First-principles data

When an interstitial O2 molecule in amorphous In-Ga-Zn oxide (In:Ga:Zn = 2:3:1) (at a site beside a void where it rests at charge 0 as a triplet O2 molecule, with O bonded to no metal, and O bonded to no metal) is calculated with DD-PBE0 (remark: a learned potential made the glass; not checked against measurements, and a related check on crystals missed; one site in one model), the Ec − ε(2-/0) is 1.21 eV, the Ec − ε(1-/0) is 0.75 eV and the Ec − ε(2-/1-) is 1.67 eV.
We ran DD-PBE0 on the N_O defect in a-In-Zn-O (In/Zn = 1/1) (4-fold O site, pre-defect In–O distances 2.08/2.09/2.26/2.33 Å) (remark: a learned potential made the glass; not checked against measurements, and a related check on crystals missed; a single hole may be bound too weakly; one site in one model; includes a lasting rearrangement of the glass) and found that its Ec − ε(1-/0) is 0.96 eV and its acceptor ionization energy (1-/0) is 1.65 eV.
When the N_O defect in a-In-Zn-O (In/Zn = 1/5) (4-fold O site, pre-defect Zn–O distances 1.96/1.99/2.01/2.09 Å) is calculated with HISS (remark: a learned potential made the glass; not checked against measurements, and a related check on crystals missed; a single hole may be bound too weakly; one site in one model), the donor ionization energy (0/1+) is 0.80 eV, the Ec − ε(1-/0) is 1.00 eV, the ε(0/1+) − Ev is 2.24 eV and the acceptor ionization energy (1-/0) is 2.03 eV.
We ran HSE06 hybrid DFT on an O vacancy in amorphous Ga-Zn oxide (Ga:Zn = 1:1) (mean over 3 sites with 3 Ga around the O site) (remark: a learned potential made the glass; not checked against measurements; the RPA puts such levels lower in energy) and found that its Ec − ε(0/2+) is 0.29 eV, its position of the +2/0 charge-state transition below the conduction band bottom, once each charge state has taken any downhill hop is 0.16 eV and its +2/0 transition level below the conduction band, with both charges kept at one site is 0.62 eV.